DFT results

Crystal & Symmetry & System & Functional & Result \\
\hline
WB$_{2}$ & R$\bar{3}$m & - & optB88-vdW & mean density of states in a window of roughly ±0.2 eV centred on E$_{F}$ 0.302 states/eV per atom \\
Ta & Im$\bar{3}$m & +1% biaxial strain in the (111) plane & hybrid DFT (HSE06) & mean density of states in a window of roughly ±0.2 eV centred on E$_{F}$ 1.090 states/eV per atom; mean Fermi velocity ⟨v$_{F}$⟩ 6.932 10⁵ m/s; total energy per atom referenced to zero strain 2.050 meV atom⁻¹; ⟨σ$_{∥}$⟩ (tension positive) 2.463 GPa \\
Mo$_{2}$SnC & R3m & - & r2SCAN+rVV10 & mean density of states in a window of roughly ±0.2 eV centred on E$_{F}$ 0.678 states/eV per atom; mean Fermi velocity ⟨v$_{F}$⟩ 4.088 10⁵ m/s \\
Pt$_{2}$MoS$_{6}$ & C2/m & - & r2SCAN+rVV10 & mean density of states in a window of roughly ±0.2 eV centred on E$_{F}$ 0.168 states/eV per atom; spin polarisation in the vicinity of the Fermi level 94.83 %; maximum spin magnetic moment on a single atom 1.686 μB \\
Mn$_{2}$Zn$_{3}$Al$_{3}$ & Pmmm & - & MS-B86bl & mean density of states in a window of roughly ±0.2 eV centred on E$_{F}$ 0.331 states/eV per atom; spin polarisation in the vicinity of the Fermi level -26.61 %; maximum spin magnetic moment on a single atom 2.934 μB \\
Zr$_{3}$Ga$_{4}$ & Immm & - & DFT (r2SCAN) & mean density of states in a window of roughly ±0.2 eV centred on E$_{F}$ 0.416 states/eV per atom \\
RhCo$_{2}$Ni$_{2}$Al$_{5}$ & P4/mmm & - & LAK & mean density of states in a window of roughly ±0.2 eV centred on E$_{F}$ 0.470 states/eV per atom \\
Zr2MoGe6 & C222 & - & BLYP & mean density of states in a window of roughly ±0.2 eV centred on E$_{F}$ 0.365 states/eV per atom \\
Ta4SnC2S & P-6m2 & - & DFT (LDA) & mean density of states in a window of roughly ±0.2 eV centred on E$_{F}$ 0.388 states/eV per atom \\
AgAl$_{2}$S$_{4}$ & P$\bar{4}$2m & +0.5% biaxial strain in the (001) plane & DFT-PBEsol & mean density of states in a window of roughly ±0.2 eV centred on E$_{F}$ 0.573 states/eV per atom; total energy per atom referenced to zero strain 0.337 meV atom⁻¹; ⟨σ$_{∥}$⟩ (tension positive) 0.415 GPa \\
Ti$_{6}$IrS$_{2}$ & P$\bar{6}$2m & - & vdW-DF & mean density of states in a window of roughly ±0.2 eV centred on E$_{F}$ 0.618 states/eV per atom \\
NbAl3 & Pm-3m & - & MVS & mean density of states in a window of roughly ±0.2 eV centred on E$_{F}$ 0.556 states/eV per atom; mean Fermi velocity ⟨v$_{F}$⟩ 6.027 10⁵ m/s \\